At the PBEsol level, the Sc-Sn compound Sc5Sn3 [#193] (r2SCAN structure) shows a mean Fermi velocity of 1.93 ×10⁵ m/s.
According to harmonic transition-state theory on RPBE//rev-vdW-DF2, the elementary step SiH4* + * → SiH3* + H* on tetragonal WSi2(112) with Si termination has a log10 of the backward rate constant in s⁻¹ (300 °C, per site at unit coverages) of -2.9 and a log10 of the reaction probability per collision from the gas (300 °C) of -8.6.
At the rev-vdW-DF2 level, the CHC adsorbate on the Si termination of HfSi(210) (axis convention b < c < a) shows a net Bader charge on the adsorbate of -2.00 e, a work function change on adsorption (one adsorbate per 1.07 nm²) of 0.00 eV and a highest harmonic wavenumber of the adsorbate of 2934 cm-1.
At the ωB97M-V//ωB97X-D3(BJ) level, the gas-phase dissociative ionization e⁻ + BMe2(OSiH3) → BMe(OSiH3) + CH3⁺ + 2 e⁻ (remark: not checked against measurements) shows a thermochemical threshold energy at 0 K of 14.16 eV.
At the r2SCAN+rVV10 level, the reaction Ti-O + NH3 → Ti-NH2 + H-O of one molecule with one Ti-O bond in a-TiO2 (at one 1.92 Å bond picked as typical, with the attacked Ti bonded to 6 O, and the leaving O to 3 Ti at angles of 97° and 155° to the bond, at the transition state) (remark: a learned potential made the glass; other bonds change too; the attacked bond doesn't fully break) shows an imaginary wavenumber with the rest of the glass held still of 586 cm-1, a distance from the attacked Ti to the leaving O of 1.93 Å, a distance from the attacked Ti to the molecule's N of 2.28 Å, a distance from the molecule's N to the transferred H of 1.27 Å and a distance from the leaving O to the transferred H of 1.15 Å.
At the ωB97X-D3(BJ) level, gaseous SnH2I2⁺ (doublet, cation of: dihydridodiiodotin) shows a zero-point energy of 0.417 eV, a lowest harmonic wavenumber of 105 cm-1 and a highest harmonic wavenumber of 2097 cm-1.
According to r²SCAN, H_i defect in amorphous In-Ga-Zn oxide, cation ratio In:Ga:Zn = 1:1:2 (mean over O sites bonded to 1 Ga + 3 Zn) (remark: a learned potential made the glass; not checked against measurements) has an energy relative to the average O site (charge +1) of 0.09 eV.
At the optB88-vdW//r2SCAN+rVV10 level, the reaction Mo(NtBu)2(NMe2)2 → Mo(NtBu)(NMe2)2* + NtBu* (Mo(NtBu)2(NMe2)2 = bis(tert-butylimido)bis(dimethylamido)molybdenum) at a full inhibitor layer of 3-hexyne (bound by hexyne → C6H9* + ½ H2; 3.3 per nm²) on bare Mo(110) surface (1.54 nm² cell) (remark: not checked against measurements; from a constrained structure, not a true saddle; its electronic state is in doubt) shows a transition-state energy (relative to the separated reactants) of 5.31 eV, an activation barrier (from the adsorbed state) of 6.30 eV and a shift of the transition-state energy by the inhibitor (inhibited less uninhibited surface, each at its best site) of 9.53 eV.
At the TASK on r2SCAN+rVV10 geometries level, an orthorhombic (Pca2_1) HfO2(001) ferroelectric capacitor with Ti-terminated TiN(111) electrodes at zero bias (6 cation planes thick, rock-salt TiN strained to fit the film, abrupt single-domain model, polarization counted from cubic fluorite) (remark: the same calculation in r2SCAN+rVV10 missed its lab check; the film is so thin that its interfaces distort its middle; includes any change in the interface's bonding) shows a change in the electron barrier on polarization switching (pointing away from the electrode minus toward it) of -0.08 eV.
At the transition-state theory with Eckart tunneling on ωB97M-V//ωB97X-D3(BJ) level, the gas-phase ligand exchange Mo(CH2CHCH2)Cp(CO)2 + SiH2Cl2 → MoCpCl(CO)2 + SiH2ClCH2CHCH2 (remark: not checked against measurements; part of the path wasn't followed, so the barrier may be higher) shows a log10 of the rate constant in cm³ molecule⁻¹ s⁻¹ (100 °C, high-pressure limit) of -36.1, a log10 of the rate constant in cm³ molecule⁻¹ s⁻¹ (200 °C, high-pressure limit) of -31.8, a log10 of the rate constant in cm³ molecule⁻¹ s⁻¹ (300 °C, high-pressure limit) of -28.9 and a log10 of the rate constant in cm³ molecule⁻¹ s⁻¹ (400 °C, high-pressure limit) of -26.9.
At the PBE0-D3(BJ)/SMD//B3LYP-D4 with 12 explicit outer waters level, the reaction of [CeF3(H2O)5]⁺ with F⁻ in water to give dissolved [CeF4(H2O)4] and H2O (remark: the same calculation in ωB97M-V/SMD missed its lab check; the method's mean absolute error on like measurements is 2.2 log units) shows a log10 of the binding constant at 25 °C of 4.6.
According to rev-vdW-DF2, fluorine loss from adsorbed SiHF (SiHF* → SiH* + F*) on the Mo/Si-terminated (110) slab of tetragonal MoSi2 (remark: not checked against measurements) has a reaction energy (each species adsorbed separately) of 0.29 eV.
At the rev-vdW-DF2//r2SCAN+rVV10 level, an inhibitor layer of methanethiol (bound by MeSH → CH3S* + ½ H2) on bare W(110) (1.48 nm² cell) (remark: r2SCAN+rVV10 missed its lab check on layers' densities and losses; its electronic state is in doubt) shows a saturation coverage (until sites run out or further molecules gain over 2.0 eV less than the first) of 8.1 molecules per nm².
According to LAK on r2SCAN geometries, an O atom (bonded to 3 In and 1 Zn; 2.55 Å from the defect) at interstitial H (charge -1; as H on metal; nearest metals In at 1.9 Å, In at 1.9 Å, In at 2.4 Å, Zn at 2.7 Å and In at 3.0 Å) in amorphous In-Ga-Zn oxide (In:Ga:Zn = 10:1:1) (remark: such values missed their lab check; a learned potential made the glass; usually not the lowest form at this charge) has a quadrupole coupling C_Q of ¹⁷O of 2.11 MHz.
At the scalar-relativistic CCSD(T) level, the Zn–Ru pair (neutral atoms, isolated) (lowest electronic state found, relative to the separate atoms) (remark: not checked against measurements) shows an interaction energy (0.3 Å apart) of 8359.9 eV, an interaction energy (0.35 Å apart) of 5618.6 eV, an interaction energy (0.4 Å apart) of 3888.5 eV, an interaction energy (0.45 Å apart) of 2789.2 eV, an interaction energy (0.5 Å apart) of 2049.3 eV and an interaction energy (0.6 Å apart) of 1069.8 eV.
According to HSE06-D3//r2SCAN+rVV10, hydroxylated bixbyite In2O3(111) (3.4 bridging OH per nm²) with adsorbed SiCl4 (coverage 0.56 per nm², reacted: split into SiCl3 (on O) and Cl (on In), 1 Si-Cl bond opened) (remark: not checked against measurements; other products may be lower) has a reactive adsorption energy from the gas (negative if exothermic) of -3.10 eV.